DFT results

[B3LYP-D4/C-PCM with 12 explicit outer waters] aqueous [In(C2H6O7P2)(H2O)4]⁺, octahedral, singlet, ligand bound by 2 phosphoryl O, protonated at alcohol O and phosphoryl O ×2; ligand, in any protonation state: 1-hydroxyethane-1,1-diphosphonate: mean bond length from In to the ligand's phosphoryl O = 2.181 Å, mean bond length from In to water = 2.179 Å, number of hydrogen bonds donated to the outer waters = 8, number of hydrogen bonds accepted from the outer waters = 3
[B3LYP-D4/C-PCM with 12 explicit outer waters] [In(C2H6O7P2)(OH)(H2O)3] in aqueous solution, octahedral, singlet, ligand bound by 2 phosphoryl O, protonated at alcohol O and phosphoryl O ×2; ligand, in any protonation state: 1-hydroxyethane-1,1-diphosphonate: mean bond length from In to the ligand's phosphoryl O = 2.213 Å, mean bond length from In to hydroxide = 2.119 Å, mean bond length from In to water = 2.215 Å, number of hydrogen bonds donated to the outer waters = 7, number of hydrogen bonds accepted from the outer waters = 6